First-principles data

formula  space group  system  method  surface energy σ [J/m^2]
(11-20) hexagonal Sc4InGaN2 surface  P-6m2  t_film = 4.8 Å  r2SCAN meta-GGA  1.6